Computed values

We ran RPBE//rev-vdW-DF2 on CH3CH(CH3)NC(C)NCH(CH3)CH3* → CH3CH(CH3)NCC* + CH3CH(CH3)N* on Co/Si-terminated CoSi2(110) (remark: not checked against measurements) and found that its energy of reaction with all species adsorbed separately is -0.18 eV. We ran TASK on r2SCAN geometries on H_O-doped α-Ga2O3 (R-3c) at 2.08% O-site occupancy (1.3×10^21 cm^-3) (periodic neutral impurities, r2SCAN lattice of the undoped host, spin-orbit coupling neglected) (remark: the same calculation in HSE06 missed its lab check; the mass is rough, as the band is strongly mixed) and found that its electron optical effective mass is 0.795 m_0 and its bare plasma energy is 1.50 eV. When a vanadium interstitial in Ge (at the measured lattice, charge +1, spin 2, about Td symmetry, nucleus: Ge with 4 Ge at 2.43 to 2.51 Å and 1 V at 2.57 Å, 2.57 Å from the atom with the most spin, mean of 4 alike) is calculated with DD-PBE0 on HSE06 geometries (remark: a mean over unlike nuclei or directions), the spin density integrated over the atom's Voronoi cell is 0.065 electrons. When a Ga interstitial next to Ga-site Ca in beta-Ga2O3 [C2/m, no. 12] (charge +1, spin 1/2, on the Ga site with 6 O at a mean 2.00 Å, about C1 symmetry, nucleus: O with 4 Ga at 1.90 to 2.11 Å, 2.92 Å from the atom with the most spin) is calculated with r2SCAN on HSE06 geometries (remark: this charge is never the stable one), the eQV_zz/h at the ¹⁷O nucleus is -1.93 MHz and the spin density integrated over the atom's Voronoi cell is 0.068 electrons. We ran collision theory for hard spheres 5 Å across on the ligand redistribution InH2(CH3)(g) + BH3(g) → InH3(g) + BH2CH3(g) (remark: not checked against measurements; no saddle was found, and the real rate may be far lower) and found that its upper bound on log10(k∞/cm³ molecule⁻¹ s⁻¹) at 100 °C is -9.2, its upper bound on log10(k∞/cm³ molecule⁻¹ s⁻¹) at 200 °C is -9.2, its upper bound on log10(k∞/cm³ molecule⁻¹ s⁻¹) at 300 °C is -9.1 and its upper bound on log10(k∞/cm³ molecule⁻¹ s⁻¹) at 400 °C is -9.1. When interstitial H near the interface of orthorhombic Hf0.5Zr0.5O2(100) on amorphous SiO2 (1.8 Å into the amorphous SiO2 from interface 1, bonded to 1 O at charge +1, bonded to 1 Si at charge -1) is calculated with HSE06 (remark: one site in one model; the H stays a proton, with its electrons on the stack's own atoms; this method missed its lab check), the isotropic hyperfine coupling constant A_iso of the 177Hf nucleus with the most spin density, charge state 0 is 324.7 MHz. We ran r2SCAN ΔSCF on the nearest metal to an H on metal at an O vacancy holding one H (charge -1; with two electrons trapped on metals) in gallium zinc oxide (amorphous, 5 Ga per 1 Zn) (remark: not checked against measurements; a learned potential made the glass; some sites include a lasting rearrangement of the glass) and found that its Ga 2p binding energy shift scatter (1σ, 21 sites where the selected atom is Ga) is 0.25 eV. We ran rev-vdW-DF2 on F-precovered Ru(0001) (11.8 F per nm²) with adsorbed CH3CH2OH (A = 1.02 nm²) (remark: this method missed its lab check on clean surfaces) and found that its chemisorption or physisorption energy (negative if bound) is -1.56 eV and its ΔE_ads relative to the clean surface (positive = weaker adsorption) is -0.73 eV. When Ga-site Sn next to As-site N in GaAs (q = -1, C3v) is calculated with HSE06 at r2SCAN's lattice, the mean bond length d_N–Ga from the defect N to its 3 nearest Ga atoms (64-atom host supercell, 1×1×1 k-mesh) is 1.947 Å. We ran r2SCAN+rVV10 on rev-vdW-DF2 geometries on an ordered monolayer of the carboxylic acid C13H26O2 (R-COOH → RCOO* + ½ H2, R = dodecyl) on adsorbate-free Nb(110) surface (surface density 4.34 molecules per nm², 1 in each cell) (remark: this kind of calculation missed its lab check; such changes were mostly too negative; a carboxylate has bent over, and binds through its carbon too) and found that its work function shift ΔΦ on coating is -1.36 eV. We ran r2SCAN on Nb-for-W substitution in amorphous W64B20N16 (site-averaged) (remark: a learned potential made the glass) and found that its net Bader charge of Nb is 1.20 e, its volume enclosed by the zero-flux surfaces around Nb is 12.5 Å3, its Nb magmom is 0 μB and its nearest-neighbor distance of Nb is 2.12 Å. When an O atom (neighbours Ga at 1.85 Å (which has 4 O), Ga at 1.87 Å (4 O), Ga at 2.04 Å (5 O); 2.33 Å from the defect) at interstitial H (charge -1; as H on metal; nearest metals Ga at 1.5 Å, Ga at 2.7 Å, Ga at 2.9 Å, In at 3.2 Å and Ga at 3.3 Å) in indium gallium oxide (amorphous, 1 In per 5 Ga) is calculated with LAK ΔSCF on r2SCAN geometries (remark: not checked against measurements; a learned potential made the glass; usually not the lowest form at this charge; includes a lasting rearrangement of the glass; without the cell's charged background, about 0.2 eV higher per unit of positive charge), the O 1s chemical shift in binding energy, referenced to the average of all O sites in the defect-free film is -0.23 eV. We ran PBEsol on HSE06 geometries on Hf-site Ta next to O-site N in ordered Hf0.5Zr0.5O2 [Pc, no. 7] (polar orthorhombic phase, Hf and Zr in alternate (001) planes, charge +1, spin 1/2, on the O site with 2 Hf and 1 Zr at a mean 2.11 Å, about C1 symmetry, nucleus: O with 2 Zr at 2.03 to 2.15 Å and 1 Hf at 2.14 Å, 2.86 Å from the atom with the most spin) (remark: this charge is never the stable one) and found that its isotropic hyperfine parameter a for ¹⁷O is -6.10 MHz, its ¹⁷O anisotropic hfi parameter (A∥ − a)/2 is -3.85 MHz, its eQV_zz/h at the ¹⁷O nucleus is 1.62 MHz and its spin density integrated over the atom's Voronoi cell is 0.023 electrons. We ran r2SCAN+rVV10//rev-vdW-DF2 on the reaction AlFI2* → AlFI* + I* on Al-terminated Ni2Al3(10-11) (remark: this method puts whole depositions too far uphill) and found that its energy of reaction with all species adsorbed separately is 0.01 eV. When the etch step (*O)3SiF + H2O(g) → (*O)2SiF(OH) + *OH (H2O breaking the Si-O back bond) on amorphous SiO2 with 1.4 free OH per nm² (at the Si that starts bonded to F at 1.58, O at 1.63, O at 1.63 and O at 1.65 Å, whose 1.65 Å bond breaks, 1.45 nm² cell) is calculated with rev-vdW-DF2//r2SCAN+rVV10 (remark: r2SCAN+rVV10 missed its lab check on barriers; a higher saddle may lie on the way; one patch of a glass that a learned potential made; one site of one small amorphous model; the barrier may be largely the molecule's release from another site; the surface is metastable, as it has a lower form), the reaction barrier measured from the adsorbed initial state is 1.30 eV, the transition-state energy relative to the separated reactants is 0.52 eV and the reverse activation energy is 2.11 eV. When the reaction O-H* + Sn(iPr)(NMe2)3 → O-Sn(iPr)(NMe2)2* + HNMe2 (first ligand exchange) on hydroxylated α-Al2O3 (0001) with a bridging OH density of 15.3 nm⁻² (simulation cell of area 1.37 nm²) is calculated with RPBE//r2SCAN+rVV10 (remark: not checked against measurements), the ΔE_ads of the pre-reaction complex (negative when bound) is 0.66 eV, the E_rxn (non-interacting reactants to non-interacting products) is 0.39 eV, the ΔE_rxn (separated reactants → separated products, best site found) is 0.21 eV and the ΔE (separated reactants → adsorbed products, before desorption) is 1.85 eV.